Simulation summary

* BaCa6O(PO4)4 (R-3m): derived from the study of a defect (r²SCAN, against HSE06's band edges), and from the study of self-trapping (r²SCAN, with the carrier's self-interaction removed) hole-to-proton replacement energy -0.93 eV
* Y11MoF36 (P1, #1): DFT (r2SCAN) atomic volume 11.5 Å³/atom
* Gd2W4O15 (P21/c, #14): BEEF-vdW ΔEf -2.58 eV per atom
* La3Au3Bi4 (I-43d): G₀W₀@r²SCAN (with r²SCAN's spin-orbit coupling added) calculated lowest direct G₀W₀ quasiparticle gap including SOC 0.54 eV, lowest direct bandgap relative to the fundamental bandgap (one-shot GW with spin-orbit interaction) 0.08 eV
* Ni4AuAl3 (P4/mmm), (001) surface: RPA, on RPBE's structures ΔE_ads of CO at the RPA level -1.23 eV
* X2-Y2SiO5, Ag interstitial defect: the study of a defect (r²SCAN, against HSE06's band edges) defect formation energy at mid-gap under the most favorable growth conditions 2.85 eV, formation energy of interstitial Ag at mid-gap, referenced to elemental Ag 2.85 eV
* Ba4In2O (I41/amd, #141): r²SCAN+rVV10 K0 34 GPa
* C15 YIr2 (Fd-3m): RPBE (remark: −0.66 eV and −0.60 eV on other faces) N adsorption energy (RPBE) -0.99 eV
* Nb5Ge (Cmmm, #65), Ni interstitial defect: DFT (r2SCAN) Ni–host binding energy for a single guest atom -1.72 eV, ΔV_rel(Ni_i) 16.1 Å3, change in total magnetic moment of the cell on adding one Ni atom 0.00 Bohr magnetons
* AgZn2AlSe4 (I-4, #82): hybrid DFT (HSE06) calculated minimum vertical gap between the valence and conduction bands 2.14 eV
* AgCuInGaTe4 (I-4, #82), Cl interstitial defect: the study of a defect (r²SCAN+rVV10, against HSE06's band edges) defect formation energy at mid-gap under the most favorable growth conditions 2.01 eV, formation energy of the interstitial with the Fermi level at midgap, referenced to the pure element 0.46 eV
* Zr2MnFe3 (P63/mmc, #194), neutral Fe vacancy defect, Fe-rich: DFT (r2SCAN) formation energy E_f 2.88 eV
* Bi12Sc11AlO48 (C2, #5): r²SCANh net magnetic moment μ 0.00 μB per atom
* MgAl2Te4 (I-4, #82): the study of doping limits (r²SCAN+rVV10, against HSE06's band edges) n-type Fermi-level pinning position below the conduction band edge 0.74 eV, E_pin(p-type) − E_VBM 0.76 eV
* InGeSe3 (P-31m, #162), H interstitial defect: the study of a defect (r²SCAN+rVV10, against HSE06's band edges) defect formation energy at mid-gap under the most favorable growth conditions 1.17 eV
* LiSrP (P63/mmc, #194): the study of doping limits (r²SCAN, against HSE06's band edges) n-type Fermi-level pinning position below the conduction band edge 0.04 eV, E_pin(p-type) − E_VBM -0.43 eV